Computed values

[DFT (r2SCAN)] Ca-doped monoclinic Hf₀.₅Zr₀.₅O₂ (P21/c) with Ca on 3.12% of cation sites and charge-compensating vacancies on 1.56% of O sites, in-plane lattice fixed to the polar phase's (001) plane at +1% biaxial strain, most stable orientation of this phase, one Zr₁₆Hf₁₅CaO₆₃ special quasirandom structure (remark: not checked against measurements): ε_r^S (static, mean) = 19.5, static κ normal to the film at fixed strain, long axis out-of-plane, 2-fold axis in-plane = 16.4, average ion-clamped dielectric constant ε_∞ = 4.66, lowest eigenvalue of the clamped static dielectric tensor = 16.1, middle principal static relative permittivity at fixed strain = 21.1, largest principal low-frequency dielectric constant, clamped (fixed strain) = 21.4
[DD-r2SCAN] ZrSiO₄ [I4₁/amd], fluorine-for-oxygen substitution complexed with hydrogen in an interstitial position (F(O)–Hᵢ), most favourable atomic arrangement for each defect charge (remark: the supercell may bias an open shell's anisotropy; not checked against measurements): formation energy shift per percent of tensile biaxial (001) strain, q = -1, at E_F = E_V = -81 meV/%, dE_f/dε for uniaxial stress ∥ [100] (ε > 0 in tension, q = -1, E_F = E_VBM, min. over orientations) = -48 meV/%, max. dE_f/dε over orientations (uniaxial stress ∥ [100], tensile ε > 0, q = -1, E_F = E_VBM) = -29 meV/%
[LAK on r2SCAN geometries] In-Ga-Zn oxide (amorphous, 1:3:6 metal atomic ratio), O atom (bonded to 1 In and 2 Zn; to 1 In and 3 Zn without the defect; 3.45 Å from the defect) at interstitial H (charge -1; as H on metal; nearest metals Zn at 1.7 Å, In at 1.8 Å, In at 2.7 Å, Zn at 3.3 Å and In at 3.4 Å) (remark: such values missed their lab check; a learned potential made the glass; usually not the lowest form at this charge): ¹⁷O quadrupolar coupling constant C_Q = 4.28 MHz
[rev-vdW-DF2//r2SCAN+rVV10] hydroxylated m-HfO₂(-111) (2.3 nm⁻² terminal OH, 2.3 nm⁻² bridging OH) with 6.1 nm⁻² adsorbed HF, simulation cell with a 1.31 nm² cross-section parallel to the surface (remark: a rebuilt layer, which a real surface needn't reach): surface-modification-induced change in vacuum level relative to the electrostatic potential at the slab center = 0.16 eV
[PBEsol on r2SCAN+rVV10 geometries] BaSnO₃ perovskite, (001) film at +3% biaxial strain, space group Fmmm, pseudocubic axes a ≤ b (remark: not checked against measurements; its symmetry isn't settled): avg. Ba Born effective charge (BEC, aa component) = 2.74 e, site-averaged b-axis Born effective charge of barium = 2.75 e, site-averaged BEC of Ba along c = 2.76 e, avg. Sn Born effective charge (BEC, aa component) = 4.53 e, site-averaged b-axis Born effective charge of tin = 4.53 e, site-averaged BEC of Sn along c = 4.41 e
[HSE06 ΔSCF on r2SCAN geometries] In-Ga-Zn oxide (amorphous, 1:1:2 metal atomic ratio), metal atom (of those within 4 Å) whose 1s level changes most at an O vacancy (charge +2) (remark: not checked against measurements; a learned potential made the glass; without the cell's charged background, about 0.2 eV higher per unit of positive charge; some sites aren't minima in HSE06; most sites include a lasting rearrangement of the glass): Ga 2p binding energy minus its mean value in the defect-free film (averaged over 4 Ga sites) = 0.57 eV, minimum Ga 2p core-level binding-energy shift over 4 Ga sites (relative to the Ga mean in the defect-free film) = 0.29 eV, Ga 2p binding energy minus its mean over Ga atoms in the defect-free film, highest of 4 sites where the atom in question is Ga = 1.15 eV
[DFT (r2SCAN)] diamond cubic Si [Fd-3m], Au on Si's site next to interstitial C, charge -2, Cs symmetry, local vibrational mode: the 2nd highest of 2: harmonic isotopic shift Δν relative to ¹²C on ¹³C labeling of the defect's C atom = -19.7 1/cm, Δω_harm (²⁸Si→³⁰Si, one Si at 1.82 Å from defect C) = -4.2 1/cm
[r2SCAN+rVV10] wurtzite AlN with Lu on 4.17% of the cation sites, stress-free, one quasi-random Al46Lu2N48 cell (remark: this method missed its lab check): electromechanical coupling coefficient k_t² = 7.7 %